GGA-PBEsol run on Sn2PtSSe5, sheet, +1.5% biaxial strain in its plane finished: strain energy per atom = 4.699 meV per atom, average in-plane stress (tensile positive) = 1.242 N/m
GGA-PBEsol run on double perovskite Sr2MgWO6 (I4/m, no. 87), -0.8% uniaxial strain along [001] finished: strain energy per atom = 0.560 meV per atom, axial stress under uniaxial loading (tensile positive) = -1.648 GPa
GGA-PBEsol run on Ge3Si5 (Pmm2), +1.5% biaxial strain in the (001) plane finished: strain energy per atom = 4.392 meV per atom, mean biaxial stress (tension positive) = 2.200 GPa
GGA-PBEsol run on ordered Mg0.5Zn0.5O (P-6m2, no. 187), +1.6% uniaxial strain along [0001], other dimensions held finished: strain energy per atom = 1.689 meV per atom, axial stress under uniaxial loading (tensile positive) = 3.253 GPa
GGA-PBEsol run on H6 Mg2 Os1 (Fm-3m, no. 225), -1.5% biaxial strain in the (111) plane finished: strain energy per atom = 2.326 meV per atom, mean biaxial stress (tension positive) = -2.929 GPa
GGA-PBE run on C1 Si9 (Cm, no. 8), -3.6% uniaxial strain along [001], other dimensions held finished: strain energy per atom = 16.83 meV per atom, axial stress under uniaxial loading (tensile positive) = -8.386 GPa
GGA-PBE run on Pb3HfNb2O9 (Cmmm), -2.4% biaxial strain in the (001) plane (remark: doubtful) finished: strain energy per atom = 18.16 meV per atom
PET-OMat-S+D3(BJ) (machine-learned potential) run on In2 S1 Se2 (P-3m1, no. 164), +1% biaxial strain in the (0001) plane finished: strain energy per atom = 1.787 meV per atom, mean biaxial stress (tension positive) = 1.156 GPa
MACE-MPA-0 (machine-learned potential) run on MnP-type VAs (Pnma, no. 62), +1% biaxial strain in the (010) plane finished: strain energy per atom = 2.475 meV per atom, mean biaxial stress (tension positive) = 2.573 GPa
GGA-PBEsol run on Si3Ge2Sn (Imm2), +1.2% biaxial strain in the (001) plane finished: strain energy per atom = 2.543 meV per atom, mean biaxial stress (tension positive) = 1.499 GPa
GGA-PBEsol run on WSiC2 (Cm), +1% uniaxial strain along [100], other dimensions held finished: strain energy per atom = 1.444 meV per atom, axial stress under uniaxial loading (tensile positive) = 4.051 GPa
PET-OMat-S+D3(BJ) (machine-learned potential) run on Mo4 S4 Se1 Te3 (Pm, no. 6), +0.5% biaxial strain in the (001) plane finished: strain energy per atom = 0.673 meV per atom, mean biaxial stress (tension positive) = 1.016 GPa
r²SCAN run on zinc-blende CdS (F-43m, no. 216), +3% uniaxial strain along [001], other dimensions held finished: strain energy per atom = 4.392 meV per atom, axial stress under uniaxial loading (tensile positive) = 2.131 GPa
GGA-PBEsol run on Al1 Cu2 In1 O4 (C2/m, no. 12), +0.5% uniaxial strain along [100] finished: strain energy per atom = 0.206 meV per atom
MACE-MPA-0 (machine-learned potential) run on Hf1 S2 Se2 Sn1, atomically thin sheet, +0.5% uniaxial strain along a shortest lattice vector finished: strain energy per atom = 0.193 meV per atom, uniaxial membrane stress (negative in compression) = 0.299 N/m
MACE-MPA-0+D3(BJ) (machine-learned potential) run on Pt1 S4 Zr1 (P2/m, no. 10), +2.25% shear strain between [010] and [001] finished: strain energy per atom = 0.735 meV per atom, tangential stress = 0.515 GPa
MACE-MPA-0 (machine-learned potential) run on ordered Sn0.1Si0.4Ge0.5 (R3m, no. 160), -1% biaxial strain in the (0001) plane finished: strain energy per atom = 1.994 meV per atom, mean biaxial stress (tension positive) = -1.401 GPa
GGA-PBEsol run on rock-salt PbTe (Fm-3m, no. 225), -2.4% uniaxial strain along [001] finished: strain energy per atom = 8.610 meV per atom, axial stress under uniaxial loading (tensile positive) = -3.561 GPa
GGA-PBE run on In4N3Cl3 (Cm), -0.5% biaxial strain in the (001) plane finished: strain energy per atom = 0.225 meV per atom, mean biaxial stress (tension positive) = -0.329 GPa
PET-OMat-S (machine-learned potential) run on Li16 N8 Nb2 O1 (R-3, no. 148), -0.8% biaxial strain in the (0001) plane finished: strain energy per atom = 0.623 meV per atom, mean biaxial stress (tension positive) = -1.285 GPa
r²SCAN run on LiNa2CuSe2 (P-6m2), +1% biaxial strain in the (0001) plane finished: strain energy per atom = 1.493 meV per atom, mean biaxial stress (tension positive) = 1.179 GPa
PET-OMat-S (machine-learned potential) run on C1 N3 Zr4 (R-3m, no. 166), +2.4% biaxial strain in the (0001) plane finished: strain energy per atom = 18.66 meV per atom, mean biaxial stress (tension positive) = 9.916 GPa
GGA-PBEsol run on Ba2 In2 O5 (Ima2, no. 46), +1% uniaxial strain along [100] finished: strain energy per atom = 0.418 meV per atom, axial stress under uniaxial loading (tensile positive) = 0.876 GPa
GGA-PBEsol run on dolomite-type BaB2TiO6, +3% uniaxial strain along [0001], other dimensions held finished: strain energy per atom = 2.235 meV per atom, axial stress under uniaxial loading (tensile positive) = 2.450 GPa
GFN1-xTB (tight binding) run on ordered Ga0.875Al0.125P (P-4m2, no. 115), +2.4% biaxial strain in the (001) plane, other dimensions held finished: strain energy per atom = 11.82 meV per atom, mean biaxial stress (tension positive) = 3.348 GPa
RPBE run on Ruddlesden-Popper Ba2ZrO4 (I4/mmm), +3% uniaxial strain along [110] (remark: doubtful: it includes the strain energy of another functional's geometry) finished: strain energy per atom = 3.587 meV per atom
MACE-MPA-0+D3(BJ) (machine-learned potential) run on Lu1 O8 Ta2 Y1 (P2, no. 3), -1.2% biaxial strain in the (010) plane finished: strain energy per atom = 3.615 meV per atom, mean biaxial stress (tension positive) = -4.022 GPa
GGA-PBEsol run on ScGa2AlO6 (R3), -2% biaxial strain in the (0001) plane finished: strain energy per atom = 12.02 meV per atom, mean biaxial stress (tension positive) = -9.648 GPa
GFN1-xTB (tight binding) run on rock-salt PbSe (Fm-3m), +1.6% uniaxial strain along [110], other dimensions held finished: strain energy per atom = 3.309 meV per atom, axial stress under uniaxial loading (tensile positive) = 2.513 GPa
PET-OMAD-S (machine-learned potential) run on γ-Ge3N4 (Fd-3m, no. 227), +3% uniaxial strain along [001], other dimensions held finished: strain energy per atom = 9.730 meV per atom, axial stress under uniaxial loading (tensile positive) = 10.23 GPa
GGA-PBE run on cubic BaTiO3 (Pm-3m), +0.75% biaxial strain in the (110) plane finished: strain energy per atom = 1.555 meV per atom, mean biaxial stress (tension positive) = 2.499 GPa
PET-OMat-S (machine-learned potential) run on ordered W0.5Mo0.5Al5 (P312, no. 149), +0.75% uniaxial strain along [1-100] finished: strain energy per atom = 0.566 meV per atom, axial stress under uniaxial loading (tensile positive) = 1.582 GPa